Calculated properties

We ran r²SCAN on a complex of a F interstitial defect and a Si atom occupying a Ga lattice site in InGaZnO₄ [P2/m, No. 10] (no cation disorder, net spin moment 1 μB in charge state +1 and 0 μB in charge state 0, charge state 0 being a metastable configuration) (remark: the same atoms are lower as another defect; one vibration describes it poorly; one charge would lose its carrier to a band; such values missed their lab check) and found that its accepting-mode phonon energy ħΩ for charge state +1, along the +1/0 configuration coordinate is 16 meV, its Huang–Rhys factor in charge state 0, starting from the geometry of charge state +1 is 38, its accepting-mode phonon energy ħΩ for charge state 0, along the +1/0 configuration coordinate is 33 meV and its spectral width of the emission at T = 0 K (e⁻ capture, initial q = +1) is 0.35 eV.
When the reaction Al(CH₃CH(CH₂)CH₃)3Cl* → Al(CH₃CH(CH₂)CH₃)3* + Cl* on Al/Cu-terminated η2-CuAl(001) (axes b < c < a) is calculated with rev-vdW-DF2 (remark: this method puts whole depositions too far uphill; a pose with a barely broken bond is lower), the reaction energy with each species adsorbed separately is -0.10 eV.
We ran HSE06 on a Co atom occupying a Si lattice site in β-SiC (total spin moment of 1 μB in the 0 charge state and 2 μB in the -1 charge state, with a metastable structure in the -1 charge state) (remark: such barriers missed their lab check, and real ones can be far lower) and found that its activation barrier for capture of an electron at charge 0, Marcus model is 0.20 eV and its Marcus barrier for valence-band hole capture by the -1 charge state is 0.81 eV.
When the reaction NiHCl* + H* → NiCl* + H2* on Ni(111) is calculated with harmonic transition-state theory on RPBE//rev-vdW-DF2, the log₁₀(k1/s⁻¹), forward step, per site with θ = 1 for each adsorbed reactant, T = 200 °C is 3.4, the log₁₀(k1/s⁻¹), forward step, per site with θ = 1 for each adsorbed reactant, T = 300 °C is 5.3, the log₁₀(k1/s⁻¹), forward step, per site with θ = 1 for each adsorbed reactant, T = 400 °C is 6.6 and the log10 of the reverse rate constant in s⁻¹ at 300 °C, per site at unit coverages is 12.1.
When the dissociation of adsorbed AlHF₂ into adsorbed AlHF and F on Ir(111) is calculated with r2SCAN+rVV10//rev-vdW-DF2 (remark: the same calculation in rev-vdW-DF2 missed its lab check; a bond is so stretched that an adsorbate may be little more than its pieces; no saddle was found on the path; the top lies below the separated reactants or products), the barrier along the proposed path, relative to the adsorbed reactant is 1.11 eV.
When the reaction O-H* + O-B(OEt)2* → (O)2B(OEt)* + EtOH (later ligand exchange; following O-H* + B(OEt)3 → O-B(OEt)2* + EtOH; the grafted B is bonded to one O of the surface) on amorphous SiO2 with 4.1 OH per nm² (1.45 nm² cell) is calculated with HSE06-D3(BJ)//r2SCAN+rVV10 with a ωB97M-V cluster correction (remark: not checked against measurements; one patch of a glass that a learned potential made), the reaction energy to the separated products is 1.00 eV, the ΔE to the adsorbed products (before desorption) is 0.64 eV and the E_des of the gas-phase product is 0.36 eV.
When an In atom occupying a C lattice site in TiC [Fm-3m, No. 225] is calculated with PBEsol on r2SCAN geometries (remark: not checked against measurements), the In impurity formation energy, referenced to bulk In and diamond is 5.98 eV.
We ran optB86b-vdW on r2SCAN geometries on Cr impurity in TaSi₂ [P6₂22, No. 180] (element-rich limits at μi = μi(pure element) or where a vacancy formation energy reaches zero, other compounds neglected) (remark: the same calculation in r2SCAN missed its lab check; this route is in doubt) and found that its equilibrium Ea for Ta-vacancy-assisted diffusion from the ground-state site, Ta-rich is 8.63 eV and its Si-rich equilibrium activation enthalpy of diffusion via V_Ta, with its most stable site as the zero of energy is 7.25 eV.
We ran r2SCAN with HSE06 band edges on a S atom occupying an O lattice site in MgAl₂O₄ spinel and found that its zero-phonon transition energy for electron capture by the q = +1 defect is 5.44 eV, its Franck-Condon shift dFC for capture of an electron by a center of charge +1 is 1.24 eV, its mean phonon energy ħω for electron capture at q = +1 is 74 meV, its lower limit of the Huang-Rhys parameter for electron capture at q = +1 is 16.7, its classical NMP barrier (e⁻ capture, initial charge state +1) is 3.54 eV and its spectral width of the emission at T = 300 K (e⁻ capture, initial q = +1) is 0.76 eV.
When a Zn atom (bonded to 4 O; 3.65 Å from the defect) at interstitial H (charge -1; as a hydroxyl; nearest metals Zn at 2.5 Å, Zn at 2.5 Å, In at 2.7 Å, In at 2.9 Å and Zn at 3.0 Å) in amorphous In-Zn oxide (In:Zn = 1:2) is calculated with r²SCAN (remark: such values missed their lab check; a learned potential made the glass; it may ionize in a larger cell; metals trap two of the electrons, and in HSE06 such forms are almost never as stable as charge +1; includes a lasting rearrangement of the glass), the QCC C_Q for Zn-67 is 10.8 MHz and the asymmetry parameter of the nuclear quadrupole interaction is 0.87.
When an ordered monolayer of the alcohol C18H38O (R-OH → RO* + H*, R = octadecyl, H* on a surface anion) on clean rutile SnO₂(110) (Γ = 2.33 molecules nm⁻², 1/cell) is calculated with BEEF-vdW on rev-vdW-DF2 geometries (remark: not checked against measurements; sensitive to the slab's thickness), the average reaction energy per adsorbate (uncoated surface and gas as reference, negative = favourable) is -2.62 eV.
When a free-standing [100] nanowire (d = 1.01 nm) of TiAl [P4/mmm, No. 123] (indexed to the four-atom unit cell, 20 atoms per translational repeat, i.e. Al₁₀Ti₁₀) is calculated with r²SCAN (remark: not checked against measurements; magnetic here, unlike the bulk, perhaps spuriously), the E − E_bulk per atom at 0 K is 0.873 eV atom⁻¹ and the energy relative to bulk, normalised to the nominal surface area (T = 0 K) is 2.21 J m⁻².
We ran PBE0-D3(BJ) on r2SCAN+rVV10 geometries on the reaction Si-O + H2S → Si-SH + H-O of one molecule with one Si-O bond in HfSiO₄ (amorphous) (one site chosen for a low-lying TS, bond length 1.63 Å, attacked Si neighbors: 4 O, leaving O neighbors: 1 Si + 1 Hf, Si–O–Hf angle: 121°) (remark: barely checked against measurements; a learned potential made the glass; other bonds change too; probably about 0.2 eV too low, to judge by coupled cluster on molecules; the search is unsure in glasses with a metal; the highest of 2 saddles) and found that its transition-state energy relative to the gas-phase molecule and pristine glass is 1.05 eV.
When N substituting for O at the 180° domain wall on (010) in ferroelectric orthorhombic (Pca2_1) ZrO₂ (same tetragonal distortion in both domains, no polar-layer offset, q = -1, defect at nonpolar parent coordinates (0.25, 0.75, 0.25), 3-coordinate O site, 54 Å² of DW per defect) is calculated with r2SCAN+rVV10 (remark: not checked against measurements; the wall slides freely from some places; uncorrected for its images' field, which can attract the wall), the domain-wall binding energy of the defect (positive = bound) is 0.362 eV.
When an Au atom occupying a Bi lattice site in alpha-Bi₂Se₃ is calculated with G0W0 from r2SCAN + r2SCAN+rVV10 relaxation energies (remark: spin-orbit coupling matters here, and is left out; less sure for a partly filled d or f shell; not converged with the cell's size; not checked against measurements), the transition level (0/2−) above Ev is 0.20 eV.
We ran r²SCAN on a complex of substitutional Si and substitutional In in Ge-I (at the measured lattice, charge -1, C3v symmetry, local vibrational mode: the 2nd highest of 2, mainly a stretch of In-Si) and found that its harmonic vibrational frequency is 378 cm-1, its vibrational wavenumber in the harmonic approximation using a cell with 64 sites and a single k point is 366 cm-1 and its wavenumber ν̃ in the harmonic approximation (Si-30 replacing Si-28 on the defect's Si site) is 368 cm-1.